Relaxed structures from a DFT study of these cases:
- an N dangling bond (backed by two Si and one Ga) with added F near the interface of Si3N4 on the polar faces of Al0.25Ga0.75N
- an N dangling bond (backed by two Si and one Ga) near the interface of Si3N4 on the polar faces of Al0.25Ga0.75N

They can include metastable forms and reference structures, such as a clean host or a free molecule. Learned potentials proposed many of the starting structures, and made any amorphous part.

A periodic cell (Al20FGa55H20N146Si50, charge -1, net moment 1 μB), relaxed in r2SCAN:
292
Lattice="11.4786 0 0 -0.4415 11.4701 0 -0.3003 -0.2072 23.7841" pbc="T T T"
H 7.274 10.315 0.015
N 10.185 1.197 0.476
N 0.028 6.629 0.539
N 9.158 4.404 0.679
N 6.979 1.977 0.775
N 3.82 2.712 0.832
N 0.736 3.52 0.839
N 6.077 5.023 0.763
N 2.116 8.897 0.834
N 10.553 9.679 0.814
N 4.293 11.077 0.775
N 1.627 0.414 0.938
N 3.092 5.804 0.933
N 8.292 7.37 0.916
N 5.234 8.041 0.904
N 7.459 10.421 1.002
Ga 8.729 2.495 1.244
Ga 10.129 7.857 1.329
Al 9.241 10.966 1.312
Ga 6.527 0.276 1.422
Ga 3.349 0.891 1.437
Al 0.395 1.675 1.353
Ga 5.678 3.185 1.396
Ga 10.937 4.871 1.398
Ga 7.823 5.571 1.443
Al 4.753 6.268 1.446
Ga 1.782 7.047 1.369
Al 0.831 10.186 1.41
Ga 2.569 4.098 1.452
Ga 6.976 8.632 1.542
Ga 3.893 9.329 1.494
N 8.783 2.515 3.247
N 9.222 10.938 3.226
N 0.354 1.754 3.265
N 10.957 4.847 3.306
N 10.096 7.844 3.285
N 0.857 10.075 3.318
N 6.523 0.207 3.368
N 3.488 0.954 3.38
N 5.658 3.321 3.352
N 2.571 4.058 3.397
N 7.816 5.549 3.363
N 4.818 6.331 3.366
N 1.731 7.113 3.362
N 6.941 8.616 3.448
N 3.893 9.321 3.416
Ga 1.681 0.445 3.923
Ga 10.092 1.242 3.94
Ga 6.993 2.014 3.939
Al 3.036 5.831 3.927
Ga 10.541 9.651 3.931
Ga 3.898 2.755 3.987
Ga 0.8 3.519 3.963
Ga 9.194 4.286 3.95
Al 6.08 5.058 3.974
Ga -0.038 6.612 3.988
Ga 8.325 7.345 3.977
Al 5.211 8.08 4.018
Al 2.133 8.856 3.996
Ga 7.452 10.436 3.974
Ga 4.342 11.144 4.038
N 2.996 5.848 5.846
N 1.698 0.461 5.887
N 10.097 1.231 5.883
N 6.988 1.96 5.906
N 3.896 2.753 5.925
N 0.773 3.549 5.91
N 9.247 4.302 5.893
N 6.101 5.047 5.856
N -0.031 6.565 5.931
N 8.331 7.364 5.907
N 5.19 8.134 5.895
N 2.167 8.853 5.894
N 10.533 9.656 5.875
N 7.425 10.461 5.921
N 4.374 11.13 5.986
Al 6.553 0.215 6.546
Ga 8.768 2.499 6.525
Ga 5.668 3.263 6.541
Ga 2.568 4.054 6.526
Al 10.979 4.808 6.514
Ga 7.871 5.561 6.5
Ga 4.77 6.324 6.527
Al 1.72 7.099 6.498
Ga 10.111 7.878 6.534
Ga 6.977 8.651 6.516
Al 3.892 9.37 6.536
Ga 3.459 0.966 6.567
Ga 0.384 1.74 6.557
Ga 0.83 10.144 6.552
Ga 9.215 10.926 6.557
N 6.55 0.221 8.447
N 10.985 4.803 8.395
N 7.823 5.56 8.429
N 1.727 7.101 8.383
N 3.924 9.34 8.427
N 3.444 1.005 8.526
N 0.433 1.701 8.505
N 8.773 2.503 8.46
N 5.634 3.292 8.495
N 2.617 4.01 8.476
N 4.825 6.325 8.481
N 10.104 7.914 8.465
N 6.949 8.639 8.454
N 0.848 10.189 8.508
N 9.226 10.934 8.496
Ga 9.203 4.319 9.03
Ga -0.043 6.605 9.03
Ga 8.316 7.367 9.021
Al 5.226 8.1 9.044
Ga 6.995 2.01 9.098
Al 3.9 2.767 9.11
Ga 0.832 3.52 9.128
Al 6.107 5.043 9.056
Ga 3.014 5.814 9.106
Ga 2.147 8.864 9.135
Ga 7.459 10.42 9.12
Ga 4.329 11.139 9.084
Al 1.728 0.453 9.15
Ga 10.124 1.245 9.167
Ga 10.558 9.698 9.207
N 9.186 4.333 10.946
N 6.123 5.016 10.944
N -0.021 6.645 10.948
N 8.336 7.388 10.926
N 5.212 8.097 10.927
N 1.758 0.418 11.038
N 3.907 2.771 11.022
N 2.958 5.831 11.048
N 10.134 1.338 11.089
N 7.054 2.009 11.064
N 0.795 3.511 11.069
N 2.178 8.81 11.095
N 7.479 10.427 11.065
N 4.305 11.058 11.052
N 10.558 9.733 11.179
Ga 10.969 4.861 11.514
Ga 6.543 0.195 11.585
Ga 3.485 0.98 11.642
Al 8.824 2.585 11.573
Ga 5.68 3.253 11.648
Ga 7.858 5.631 11.584
Ga 4.771 6.278 11.557
Ga 10.099 7.909 11.597
Ga 6.995 8.626 11.566
Al 3.92 9.266 11.618
Al 1.664 7.073 11.679
Al 0.471 1.64 11.809
Ga 2.541 4.028 11.81
Ga 0.896 10.143 11.899
Ga 9.229 11.075 11.936
F 0.004 0.244 12.997
H 1.385 2.165 13.047
N 6.068 0.08 13.423
H 3.914 1.23 13.377
N 8.952 2.961 13.377
N 10.784 5.2 13.453
N 8.063 5.785 13.5
N 4.995 6.13 13.454
N 9.988 7.815 13.494
N 6.97 8.302 13.459
N 1.384 7.149 13.555
N 4.051 8.705 13.572
N 8.866 0.071 13.694
N 5.526 3.183 13.714
N 2.921 4.319 13.675
N 1.572 9.827 13.838
H -0.036 4.525 13.874
Si 9.133 4.574 13.937
H 6.494 3.375 13.989
Si 8.392 7.431 14.006
Si 5.481 7.629 14.045
H 4.224 9.627 13.999
Si -0.225 6.837 14.115
Si 4.525 4.682 14.203
H 0.48 2.644 14.311
Si 2.363 8.344 14.325
Si 5.3 1.331 14.369
Si 8.824 1.643 14.449
Si 6.952 11.154 14.457
N 0.507 3.375 15.032
N 7.135 1.375 15.057
Si 2.134 3.886 15.115
Si 0.816 10.594 15.095
N 1.424 0.797 15.392
N 9.167 4.331 15.607
N 10.62 10.573 15.586
N 3.332 2.692 15.688
N 8.45 7.864 15.72
N 4.55 0.402 15.773
N 10.001 1.812 15.752
N 5.673 7.641 15.761
N 6.525 10.169 15.767
N 4.667 4.815 15.943
N -0.403 6.787 15.875
Si 10.555 3.425 16.026
N 2.79 8.03 16.015
Si -0.221 0.744 16.111
Si 2.916 1.145 16.161
H 9.046 5.139 16.203
N 1.917 5.232 16.26
Si 7.015 8.591 16.287
Si 4.49 3.318 16.818
Si 9.793 7.595 16.753
Si 4.352 7.908 16.753
N 1.288 10.04 16.765
Si 5.212 10.842 16.758
H 6.354 2.024 16.896
Si 0.462 5.728 17.006
Si 3.412 5.377 17.055
Si -0.361 10.186 17.183
N 4.231 9.546 17.409
N 11.024 4.186 17.471
Si 2.492 9.155 17.453
N 5.647 2.335 17.562
H 6.784 6.045 17.69
N 2.523 1.346 17.809
N 10.309 8.897 17.829
N -0.191 0.308 17.874
N 9.374 6.437 17.944
N 6.827 0.113 18.014
N 3.463 3.98 18.047
N 4.033 6.68 17.957
N 7.066 8.764 18.004
H 1.89 0.651 18.178
H 8.705 2.128 18.526
N 0.584 6.718 18.451
Si 7.904 5.989 18.641
Si 7.346 10.353 18.73
Si 2.628 2.725 18.798
Si 10.028 3.873 18.909
Si 5.89 1.262 18.996
N 9.6 2.194 19.005
N 8.322 4.422 19.19
Si 10.54 6.503 19.227
N 2.08 8.834 19.198
Si 10.327 0.672 19.283
N 8.945 10.656 19.381
Si 10.087 9.284 19.512
Si 6.477 8.12 19.566
Si 4.249 6.269 19.676
N 4.951 -0.067 19.807
N 1.258 3.019 19.831
Si 1.581 7.253 19.794
N 10.891 4.966 19.94
N 3.768 2.301 19.99
N 5.399 4.896 20.019
N 2.542 5.846 20.135
N 7.473 6.856 20.099
N 4.871 7.915 20.126
N 6.366 2.471 20.213
N 9.879 7.758 20.187
N 6.608 9.751 20.169
Si 7.081 4.039 20.287
N 2.113 0.307 20.378
Si 1.692 10.051 20.439
Si 1.089 4.646 20.47
N -0.054 9.877 20.475
Si 3.745 0.737 20.649
Si 4.865 3.363 20.606
Si 4.756 9.729 20.655
Si 1.098 1.586 20.915
N 10.96 0.924 21.009
H -0.41 10.693 20.987
Si 8.666 7.364 21.325
N 0.686 7.359 21.422
H 0.147 8.224 21.379
N 3.117 9.869 21.533
Si 7.235 10.088 21.767
N 8.343 0.276 22.024
N 7.327 4.308 22.029
N 0.748 4.823 22.186
N 9.521 6.023 22.224
N 8.175 8.738 22.176
N 4.052 0.936 22.329
N 4.49 3.64 22.267
N 5.509 10.142 22.26
H 7.543 0.814 22.38
Si 9.786 1.249 22.377
N 1.646 2.29 22.399
N 10.087 3.029 22.382
H 5.456 6.134 22.39
Si -0.185 6.237 22.503
Si 8.937 4.397 22.687
Si 5.747 4.743 22.793
Si 4.03 10.823 22.809
Si 3.404 2.407 22.895
Si 0.35 3.344 22.9
H 1.893 8.671 23.596
H 10.204 9.451 23.574
H 7.933 7.325 23.69
H 4.965 7.895 23.668

A periodic cell (Al20FGa55H20N146Si50, net moment 2 μB), relaxed in r2SCAN:
292
Lattice="11.4786 0 0 -0.4415 11.4701 0 -0.3003 -0.2072 23.7841" pbc="T T T"
H 7.286 10.323 0.02
N 10.196 1.202 0.476
N 0.041 6.634 0.541
N 9.172 4.41 0.681
N 6.99 1.984 0.782
N 3.829 2.717 0.835
N 0.747 3.524 0.841
N 6.086 5.029 0.765
N 2.127 8.902 0.838
N 10.565 9.685 0.817
N 4.303 11.083 0.781
N 1.638 0.42 0.946
N 3.101 5.809 0.943
N 8.303 7.375 0.917
N 5.244 8.046 0.907
N 7.47 10.427 1.007
Ga 8.742 2.5 1.24
Ga 10.141 7.862 1.327
Al 9.252 10.972 1.312
Ga 6.536 0.281 1.421
Ga 3.36 0.897 1.44
Al 0.406 1.681 1.354
Ga 5.686 3.191 1.395
Ga 10.95 4.877 1.397
Ga 7.833 5.576 1.439
Al 4.764 6.274 1.446
Ga 1.792 7.053 1.371
Al 0.843 10.192 1.41
Ga 2.578 4.102 1.454
Ga 6.987 8.637 1.54
Ga 3.903 9.334 1.496
N 8.795 2.522 3.25
N 9.234 10.944 3.23
N 0.366 1.761 3.27
N 10.971 4.854 3.308
N 10.109 7.851 3.287
N 0.869 10.083 3.322
N 6.532 0.212 3.369
N 3.498 0.961 3.385
N 5.666 3.328 3.354
N 2.583 4.063 3.403
N 7.829 5.555 3.362
N 4.829 6.337 3.369
N 1.742 7.121 3.369
N 6.952 8.621 3.448
N 3.903 9.328 3.421
Ga 1.693 0.451 3.919
Ga 10.105 1.25 3.937
Ga 7.002 2.02 3.926
Ga 9.207 4.296 3.943
Al 3.047 5.836 3.922
Ga 10.555 9.656 3.926
Ga 3.908 2.76 3.988
Ga 0.811 3.526 3.961
Al 6.092 5.064 3.969
Ga -0.026 6.618 3.986
Ga 8.338 7.351 3.969
Al 5.221 8.086 4.013
Al 2.144 8.864 3.997
Ga 7.462 10.442 3.965
Ga 4.351 11.151 4.035
N 3.007 5.854 5.849
N 1.712 0.469 5.894
N 10.112 1.24 5.889
N 6.997 1.967 5.898
N 3.905 2.757 5.933
N 0.788 3.556 5.916
N 9.264 4.315 5.891
N 6.115 5.053 5.854
N -0.019 6.572 5.937
N 8.347 7.372 5.905
N 5.199 8.14 5.893
N 2.176 8.864 5.901
N 10.551 9.663 5.877
N 7.434 10.466 5.918
N 4.382 11.139 5.989
Al 6.561 0.223 6.531
Ga 8.773 2.514 6.497
Ga 5.68 3.27 6.531
Ga 2.582 4.061 6.523
Al 10.995 4.816 6.513
Ga 7.883 5.571 6.489
Ga 4.783 6.329 6.516
Al 1.731 7.107 6.492
Ga 10.124 7.886 6.527
Ga 6.987 8.652 6.498
Al 3.904 9.377 6.528
Ga 9.226 10.927 6.534
Ga 3.47 0.971 6.572
Ga 0.404 1.75 6.55
Ga 0.844 10.157 6.553
N 6.557 0.226 8.44
N 8.773 2.524 8.433
N 11.011 4.81 8.406
N 7.838 5.571 8.422
N 1.739 7.112 8.382
N 6.956 8.635 8.44
N 3.936 9.347 8.423
N 3.452 1.008 8.548
N 0.452 1.716 8.518
N 5.647 3.297 8.49
N 2.632 4.017 8.486
N 4.838 6.325 8.473
N 10.121 7.93 8.467
N 0.865 10.21 8.53
N 9.234 10.932 8.483
Ga 9.216 4.334 9.011
Al 6.123 5.047 9.047
Ga -0.029 6.622 9.028
Ga 8.33 7.375 9.011
Al 5.234 8.098 9.028
Ga 10.113 1.264 9.076
Ga 7.004 2.017 9.079
Al 3.92 2.772 9.11
Ga 0.856 3.537 9.125
Ga 3.032 5.828 9.091
Ga 2.166 8.87 9.12
Ga 7.456 10.411 9.073
Ga 4.341 11.14 9.081
Al 1.741 0.469 9.178
Ga 10.575 9.71 9.192
N 9.211 4.347 10.924
N 6.144 5.013 10.941
N -0.013 6.671 10.949
N 8.357 7.402 10.914
N 5.21 8.088 10.909
N 10.112 1.351 10.995
N 7.069 2.002 11.05
N 3.93 2.776 11.023
N 2.969 5.854 11.038
N 7.473 10.406 11.027
N 1.734 0.479 11.127
N 0.833 3.526 11.12
N 2.19 8.823 11.088
N 4.319 11.052 11.059
N 10.58 9.784 11.212
Ga 10.973 4.894 11.523
Ga 6.553 0.188 11.559
Al 0.372 1.745 11.641
Al 8.82 2.613 11.557
Ga 5.706 3.248 11.649
Ga 7.877 5.643 11.577
Ga 4.792 6.271 11.557
Ga 10.098 7.93 11.621
Ga 6.984 8.596 11.562
Al 3.938 9.254 11.621
Ga 3.532 0.984 11.689
Al 1.672 7.085 11.681
Ga 9.172 11.09 11.731
Ga 2.605 4.076 11.784
Ga 0.954 10.129 11.891
H 0.218 1.562 13.214
H 4.022 1.131 13.33
N 8.918 3.057 13.348
N 6.295 0.023 13.436
N 6.897 8.185 13.41
N 8.943 0.372 13.479
N 10.798 5.219 13.453
N 8.057 5.796 13.485
N 4.954 6.066 13.455
N 9.974 7.805 13.506
N 1.381 7.159 13.55
N 4.036 8.674 13.567
N 5.585 3.121 13.743
N 2.932 4.228 13.66
N 1.572 9.844 13.828
H -0.026 4.54 13.874
Si 9.146 4.633 13.937
H 6.548 3.38 13.983
Si 8.36 7.431 14.015
H 4.248 9.576 14.019
Si -0.227 6.85 14.123
Si 5.446 7.563 14.051
Si 4.534 4.614 14.218
H 0.412 2.661 14.292
Si 2.359 8.345 14.329
Si 5.519 1.269 14.417
F 8.414 9.867 14.364
Si 8.857 1.811 14.475
Si 7.211 10.992 14.48
N 0.521 3.392 15.009
N 7.272 1.313 15.073
Si 2.146 3.882 15.127
Si 0.863 10.606 15.117
N 1.489 0.815 15.356
N 10.654 10.644 15.537
N 9.181 4.343 15.601
N 10.048 1.852 15.742
N 3.347 2.718 15.71
N 4.622 0.421 15.751
N 5.64 7.622 15.763
N 8.396 7.748 15.752
N 6.508 10.147 15.805
N 4.69 4.813 15.949
N -0.4 6.788 15.876
Si 10.588 3.467 16.031
N 2.768 8.042 16.018
Si -0.159 0.795 16.106
Si 2.979 1.161 16.141
H 9.001 5.12 16.224
N 1.933 5.242 16.25
Si 6.99 8.555 16.308
Si 4.513 3.325 16.838
Si 9.772 7.567 16.754
Si 4.332 7.915 16.758
N 1.267 10.04 16.767
Si 5.234 10.833 16.773
H 6.4 2.045 16.936
Si 0.483 5.749 17.009
Si 3.426 5.376 17.059
Si -0.396 10.202 17.148
N 4.21 9.559 17.405
N 11.054 4.202 17.476
Si 2.477 9.162 17.464
N 5.667 2.341 17.578
H 6.796 6.038 17.709
N -0.189 0.326 17.849
N 2.573 1.331 17.794
N 10.276 8.911 17.791
N 6.832 0.111 18.028
N 9.39 6.422 17.962
N 4.027 6.685 17.96
N 7.057 8.745 18.023
N 3.473 3.985 18.057
H 2 0.601 18.19
N 0.595 6.738 18.45
H 8.689 2.149 18.59
Si 7.915 5.987 18.661
Si 7.349 10.344 18.734
Si 2.649 2.715 18.797
Si 10.045 3.882 18.915
Si 5.896 1.259 19.016
N 9.619 2.205 18.994
N 8.338 4.42 19.204
Si 10.558 6.506 19.237
N 2.088 8.839 19.202
Si 10.336 0.679 19.274
N 8.954 10.663 19.365
Si 10.092 9.289 19.494
Si 6.484 8.112 19.587
Si 4.255 6.267 19.682
N 4.962 -0.074 19.818
N 1.278 3.016 19.827
Si 1.592 7.258 19.802
N 10.917 4.97 19.942
N 3.794 2.291 19.982
N 5.409 4.894 20.02
N 2.549 5.847 20.139
N 7.485 6.852 20.119
N 4.875 7.911 20.137
N 6.383 2.469 20.227
N 9.888 7.767 20.18
N 6.62 9.746 20.18
Si 7.094 4.037 20.299
N 2.124 0.311 20.373
Si 1.698 10.055 20.442
Si 1.111 4.645 20.474
N -0.048 9.886 20.45
Si 4.877 3.362 20.61
Si 3.757 0.731 20.658
Si 4.765 9.725 20.666
Si 1.108 1.587 20.914
N 10.969 0.927 21.002
H -0.41 10.699 20.965
Si 8.684 7.371 21.331
N 0.694 7.365 21.421
H 0.15 8.228 21.377
N 3.122 9.872 21.539
Si 7.247 10.09 21.775
N 8.353 0.28 22.022
N 7.338 4.313 22.038
N 0.766 4.825 22.189
N 9.538 6.027 22.224
N 8.194 8.745 22.184
N 4.059 0.937 22.336
N 4.497 3.642 22.268
N 5.517 10.14 22.269
H 7.551 0.824 22.364
Si 9.796 1.253 22.374
N 1.655 2.29 22.399
N 10.098 3.033 22.382
H 5.461 6.137 22.391
Si -0.17 6.239 22.505
Si 8.95 4.402 22.689
Si 5.755 4.748 22.795
Si 4.038 10.824 22.816
Si 3.412 2.41 22.899
Si 0.36 3.347 22.901
H 1.905 8.676 23.6
H 10.215 9.457 23.577
H 7.945 7.333 23.691
H 4.973 7.902 23.671

A periodic cell (Al20FGa55H20N146Si50, net moment 2 μB), relaxed in r2SCAN:
292
Lattice="11.4786 0 0 -0.4415 11.4701 0 -0.3003 -0.2072 23.7841" pbc="T T T"
H 7.23 10.32 0.016
N 10.175 1.197 0.475
N 0.019 6.627 0.542
N 9.153 4.404 0.681
N 6.968 1.978 0.78
N 3.811 2.711 0.837
N 0.727 3.518 0.842
N 6.069 5.025 0.769
N 2.103 8.894 0.834
N 10.539 9.677 0.811
N 4.283 11.076 0.777
N 1.613 0.413 0.943
N 3.079 5.801 0.942
N 8.279 7.368 0.913
N 5.219 8.039 0.903
N 7.442 10.42 0.998
Ga 8.719 2.495 1.237
Ga 10.116 7.854 1.323
Al 9.224 10.964 1.301
Ga 6.513 0.277 1.421
Ga 3.337 0.89 1.434
Al 0.381 1.674 1.352
Ga 5.666 3.186 1.395
Ga 10.929 4.87 1.398
Ga 7.814 5.57 1.442
Al 4.741 6.266 1.445
Ga 1.769 7.045 1.369
Al 0.816 10.184 1.404
Ga 2.557 4.093 1.453
Ga 6.963 8.629 1.534
Ga 3.878 9.327 1.489
N 8.764 2.513 3.246
N 9.2 10.933 3.22
N 0.333 1.751 3.268
N 10.94 4.843 3.308
N 10.077 7.838 3.282
N 0.836 10.071 3.316
N 6.502 0.204 3.367
N 3.466 0.95 3.381
N 5.637 3.319 3.353
N 2.552 4.053 3.401
N 7.8 5.545 3.364
N 4.799 6.327 3.367
N 1.711 7.108 3.365
N 6.922 8.61 3.443
N 3.873 9.317 3.415
Ga 1.659 0.44 3.912
Ga 10.069 1.237 3.93
Ga 6.972 2.011 3.924
Ga 9.177 4.284 3.945
Al 3.018 5.826 3.919
Ga 10.519 9.644 3.916
Ga 3.878 2.75 3.982
Ga 0.78 3.516 3.957
Al 6.062 5.055 3.968
Ga -0.058 6.608 3.985
Ga 8.307 7.341 3.97
Al 5.192 8.075 4.008
Al 2.113 8.85 3.987
Ga 7.43 10.43 3.96
Ga 4.32 11.139 4.028
N 2.973 5.84 5.845
N 1.667 0.455 5.889
N 10.065 1.223 5.881
N 6.959 1.956 5.894
N 3.869 2.747 5.927
N 0.748 3.544 5.911
N 9.226 4.3 5.894
N 6.079 5.042 5.853
N -0.057 6.557 5.936
N 8.309 7.358 5.906
N 5.165 8.126 5.889
N 2.14 8.845 5.888
N 10.505 9.645 5.864
N 7.394 10.452 5.911
N 4.344 11.125 5.983
Al 6.525 0.211 6.524
Ga 0.351 1.738 6.536
Ga 8.733 2.499 6.501
Ga 5.644 3.259 6.525
Ga 2.542 4.049 6.515
Al 10.956 4.802 6.514
Ga 7.846 5.557 6.492
Ga 4.747 6.317 6.514
Al 1.695 7.09 6.487
Ga 10.085 7.871 6.529
Ga 6.951 8.641 6.502
Al 3.866 9.36 6.518
Ga 0.799 10.13 6.528
Ga 9.183 10.909 6.53
Ga 3.43 0.959 6.553
N 6.515 0.217 8.43
N 8.724 2.505 8.439
N 10.966 4.79 8.409
N 7.798 5.554 8.426
N 1.701 7.09 8.378
N 6.917 8.624 8.445
N 3.894 9.326 8.412
N 3.399 0.994 8.53
N 0.377 1.702 8.503
N 5.603 3.288 8.483
N 2.584 4.003 8.478
N 4.798 6.314 8.474
N 10.078 7.908 8.47
N 0.808 10.168 8.492
N 9.182 10.905 8.476
Ga 9.173 4.313 9.02
Al 6.081 5.036 9.05
Ga -0.067 6.601 9.026
Ga 8.288 7.358 9.013
Al 5.197 8.087 9.029
Ga 4.303 11.122 9.048
Al 1.663 0.433 9.094
Ga 10.04 1.224 9.09
Ga 6.952 2.006 9.084
Al 3.878 2.764 9.089
Ga 0.813 3.517 9.117
Ga 2.994 5.811 9.091
Ga 2.121 8.853 9.108
Ga 7.407 10.405 9.091
Ga 10.522 9.692 9.2
N 9.168 4.319 10.938
N 6.099 5.01 10.941
N -0.041 6.636 10.947
N 8.315 7.383 10.921
N 5.181 8.09 10.916
N 1.603 0.416 10.997
N 10.021 1.289 11.016
N 3.886 2.759 11.002
N 2.937 5.83 11.04
N 7.399 10.415 11.044
N 4.256 11.048 11.021
N 7.009 2.001 11.053
N 0.792 3.48 11.126
N 2.151 8.805 11.078
N 10.518 9.753 11.212
Ga 3.383 0.943 11.486
Al 0.299 1.685 11.534
Ga 10.939 4.862 11.527
Ga 6.473 0.203 11.585
Al 8.765 2.58 11.564
Ga 7.837 5.623 11.584
Ga 4.756 6.278 11.559
Ga 10.072 7.9 11.604
Ga 6.96 8.604 11.559
Al 3.896 9.259 11.609
Ga 5.656 3.248 11.663
Al 1.644 7.065 11.677
Ga 2.575 4.05 11.796
Ga 0.89 10.1 11.873
Ga 9.094 11.037 11.862
H 3.293 1.058 13.185
F 0.165 1.362 13.191
N 6.078 0.116 13.448
N 8.94 2.958 13.362
N 10.781 5.194 13.455
N 8.055 5.777 13.498
N 4.959 6.151 13.457
N 1.382 7.147 13.549
N 9.982 7.804 13.494
N 6.966 8.304 13.453
N 4.045 8.723 13.561
N 8.906 0.058 13.666
H 3.98 1.41 13.749
N 5.607 3.255 13.724
N 2.95 4.246 13.67
N 1.559 9.833 13.82
H 6.579 3.503 13.939
H -0.037 4.517 13.875
Si 9.129 4.567 13.937
Si 8.385 7.424 14.009
Si 5.473 7.643 14.048
H 4.21 9.646 13.991
Si -0.227 6.833 14.119
Si 4.553 4.684 14.214
H 0.441 2.613 14.339
Si 2.364 8.343 14.322
Si 8.889 1.636 14.433
Si 5.465 1.378 14.525
Si 6.989 11.135 14.455
N 0.534 3.373 15.014
N 7.22 1.365 15.075
Si 2.16 3.876 15.134
Si 0.875 10.595 15.127
N 1.509 0.794 15.41
N 9.18 4.322 15.604
N 10.667 10.604 15.561
N 10.048 1.814 15.74
N 3.365 2.709 15.738
N 8.455 7.856 15.718
N 5.683 7.651 15.759
N 6.56 10.173 15.781
N 4.634 0.423 15.872
N -0.396 6.786 15.873
Si 10.58 3.432 16.023
N 4.677 4.839 15.953
N 2.804 8.038 16.006
Si -0.16 0.764 16.114
Si 2.986 1.152 16.208
H 9.051 5.126 16.203
N 1.926 5.237 16.252
Si 7.029 8.589 16.299
Si 9.799 7.59 16.754
Si 4.363 7.908 16.755
N 1.301 10.022 16.776
Si 5.254 10.832 16.813
Si 4.525 3.352 16.855
H 6.431 2.095 16.961
Si 0.473 5.732 17.009
Si 3.413 5.391 17.062
Si -0.356 10.189 17.171
N 4.251 9.534 17.425
N 11.042 4.189 17.468
Si 2.51 9.148 17.474
N 5.693 2.384 17.601
H 6.795 6.044 17.692
N 2.542 1.355 17.836
N 10.307 8.905 17.813
N -0.169 0.311 17.868
N 9.384 6.433 17.942
N 6.853 0.121 18.039
N 4.032 6.691 17.963
N 7.077 8.768 18.012
N 3.473 4.003 18.067
H 1.912 0.658 18.204
N 0.594 6.726 18.449
H 8.717 2.128 18.53
Si 7.914 5.987 18.646
Si 7.368 10.354 18.748
Si 2.645 2.74 18.816
Si 10.04 3.875 18.91
Si 5.909 1.272 19.024
N 9.619 2.196 18.995
N 8.334 4.422 19.195
Si 10.551 6.504 19.228
N 2.092 8.834 19.208
Si 10.346 0.675 19.282
N 8.967 10.659 19.379
Si 10.102 9.286 19.508
Si 6.486 8.12 19.574
Si 4.256 6.27 19.685
N 4.964 -0.064 19.814
N 1.272 3.024 19.841
Si 1.588 7.255 19.804
N 10.905 4.969 19.938
N 3.79 2.305 19.995
N 5.409 4.898 20.027
N 2.549 5.85 20.144
N 7.484 6.856 20.101
N 4.88 7.915 20.134
N 6.385 2.473 20.244
N 9.887 7.761 20.181
N 6.622 9.748 20.178
Si 7.092 4.046 20.298
N 2.123 0.311 20.385
Si 1.702 10.055 20.447
Si 1.099 4.649 20.48
N -0.042 9.879 20.47
Si 4.879 3.366 20.624
Si 3.756 0.74 20.654
Si 4.767 9.728 20.663
Si 1.107 1.588 20.922
N 10.969 0.928 21.008
H -0.403 10.694 20.984
Si 8.678 7.366 21.326
N 0.689 7.361 21.426
H 0.15 8.226 21.383
N 3.126 9.871 21.537
Si 7.246 10.087 21.776
N 8.348 0.277 22.017
N 7.329 4.321 22.038
N 0.752 4.824 22.193
N 9.527 6.024 22.222
N 8.189 8.739 22.18
N 4.058 0.94 22.335
N 4.49 3.646 22.278
N 5.516 10.144 22.267
H 7.543 0.82 22.354
Si 9.787 1.252 22.374
N 1.648 2.291 22.407
N 10.087 3.032 22.382
H 5.453 6.142 22.398
Si -0.183 6.238 22.506
Si 8.938 4.401 22.691
Si 5.746 4.751 22.799
Si 4.034 10.825 22.812
Si 3.404 2.409 22.901
Si 0.348 3.345 22.902
H 1.879 8.666 23.596
H 10.186 9.445 23.571
H 7.921 7.32 23.685
H 4.948 7.889 23.666
